Calculated properties

Formula	System	Method	Remark	A$_{iso}$(¹⁷⁷Hf) [MHz]	¹⁷⁷Hf anisotropic hyperfine parameter b (A∥ = a + 2b) [MHz]
m-HfO$_{2}$	nitrogen-on-oxygen substitution, charge 0, spin 1/2, on the O site with 3 Hf at a mean 2.08 Å, about C1 symmetry, nucleus: Hf with 6 O at 2.05 to 2.27 Å and 1 N at 2.11 Å, 2.11 Å from the atom with the most spin	HSE06	this charge is never the stable one; the isotropic part lacks core polarization	-22.6	1.68